At the r2SCAN level, a small hole polaron in Cu2BeSnSe4 (I-4, #82) (remark: no self-trapped carrier was found) shows a trapping energy of 0.00 eV.
At the r2SCAN level, a small electron polaron in δ-SrSiO3 (remark: no self-trapped carrier was found) shows a trapping energy of 0.00 eV.
At the r2SCAN+rVV10 level, a self-trapped hole in Cu(C4H4N2)(SCN) (P21) (remark: no self-trapped carrier was found) shows a trapping energy of 0.00 eV.
According to r2SCAN, a small hole polaron in Hf3N4 (C2/m, #12) (remark: no self-trapped carrier was found) has a trapping energy of 0.00 eV.
According to r2SCAN+rVV10, a self-trapped electron in MgCdTe2 (P-4m2) (remark: no self-trapped carrier was found) has a trapping energy of 0.00 eV.
At the r2SCAN+rVV10 level, a small hole polaron in Er2MgSe4 (Fd-3m, #227) (remark: no self-trapped carrier was found) shows a trapping energy of 0.00 eV.
At the r2SCAN level, a small electron polaron in Cu2ZnSiTeS3 (Cm, #8) (remark: no self-trapped carrier was found) shows a trapping energy of 0.00 eV.
According to r2SCAN, a self-trapped hole in Tb2Ti2O5S2 (I4/mmm) (remark: no self-trapped carrier was found) has a trapping energy of 0.00 eV.
At the r2SCAN level, a small hole polaron in Na2LuMoO4(PO4) (Ibca, #73) shows a trapping energy of 0.95 eV, a level above valence band of 2.46 eV and a distortion energy of 1.51 eV.
According to r2SCAN+rVV10, a small hole polaron in Ba2GeAs2 (P21/c, #14) (remark: no self-trapped carrier was found) has a trapping energy of 0.00 eV.
At the r2SCAN level, a small hole polaron in CaSiO3-walstromite shows a trapping energy of 0.97 eV, a level above valence band of 2.35 eV and a distortion energy of 1.38 eV.
At the r2SCAN+rVV10 level, a small hole polaron in Sb2F7 (P21/m, #11) shows a trapping energy of 1.21 eV, a level above valence band of 2.96 eV, a distortion energy of 1.75 eV and a hopping barrier of 0.44 eV.
At the r2SCAN level, a small hole polaron in BeAl2SiN4 (I-42m, #121) shows a trapping energy of 0.34 eV, a level above valence band of 1.44 eV, a distortion energy of 1.10 eV and a hopping barrier of 0.24 eV.
At the r2SCAN level, a small electron polaron in YScO2Se (P21/m, #11) (remark: no self-trapped carrier was found) shows a trapping energy of 0.00 eV.
At the r2SCAN level, a small electron polaron in Zr2Pt2GaSb (I-42d, #122) (remark: no self-trapped carrier was found) shows a trapping energy of 0.00 eV.
At the r2SCAN+rVV10 level, a small hole polaron in C6H3N2SBr (P-1, #2) (remark: no self-trapped carrier was found) shows a trapping energy of 0.00 eV.
At the r2SCAN level, a self-trapped hole in Y6TeO12 (R-3) shows a trapping energy of 0.74 eV, a level above valence band of 1.99 eV and a distortion energy of 1.25 eV.
According to r2SCAN+rVV10, a small hole polaron in ordered Cd0.8Zn0.2Te (R3m, #160) (remark: no self-trapped carrier was found) has a trapping energy of 0.00 eV.
At the r2SCAN level, a small electron polaron in ordered In0.75Ga0.25N (Cm, #8) (remark: no self-trapped carrier was found) shows a trapping energy of 0.00 eV.
At the r2SCAN level, a small hole polaron in alpha-Y2TiO5 shows a trapping energy of 0.65 eV, a level above valence band of 1.84 eV, a distortion energy of 1.19 eV and a hopping barrier of 0.05 eV.
At the r2SCAN level, a small electron polaron in coesite (SiO2) (C2/c, #15) shows a trapping energy of 0.13 eV, a level below conduction band of 3.56 eV and a distortion energy of 3.43 eV.
According to r2SCAN, a small electron polaron in IrP3O9 (P-1, #2) has a trapping energy of 1.13 eV, a level below conduction band of 2.56 eV, a distortion energy of 1.43 eV and a hopping barrier of 0.61 eV.
According to r2SCAN, a self-trapped hole in CuZn2GaS4 (I-42m) (remark: no self-trapped carrier was found) has a trapping energy of 0.00 eV.
At the r2SCAN level, a small hole polaron in CdP4 (P21/c, #14) (remark: no self-trapped carrier was found) shows a trapping energy of 0.00 eV.
At the r2SCAN level, a small hole polaron in Zn3P2S8 (P-4n2, #118) shows a trapping energy of 0.15 eV, a level above valence band of 0.79 eV and a distortion energy of 0.64 eV.
According to r2SCAN, a small electron polaron in LiTbSe2 (R-3m, #166) (remark: no self-trapped carrier was found) has a trapping energy of 0.00 eV.
According to r2SCAN, a self-trapped hole in BaDy2PdO5 (P4/mbm) has a trapping energy of 0.41 eV, a level above valence band of 1.10 eV, a distortion energy of 0.69 eV and a hopping barrier of 0.24 eV.
At the r2SCAN level, a self-trapped hole in Cd2B2O5 (P-1) shows a trapping energy of 0.81 eV, a level above valence band of 1.96 eV, a distortion energy of 1.15 eV and a hopping barrier of 0.32 eV.
According to r2SCAN, a small hole polaron in ordered In0.125Al0.875N (Cm, #8) (remark: no self-trapped carrier was found) has a trapping energy of 0.00 eV.
According to r2SCAN, a small hole polaron in BaAg2S2 (P-3m1, #164) (remark: no self-trapped carrier was found) has a trapping energy of 0.00 eV.
According to r2SCAN, a small electron polaron in YBi(PO4)2 (I-4m2, #119) has a trapping energy of 0.95 eV, a level below conduction band of 2.37 eV and a distortion energy of 1.42 eV.
At the r2SCAN level, a small electron polaron in β-LaS2 (remark: no self-trapped carrier was found) shows a trapping energy of 0.00 eV.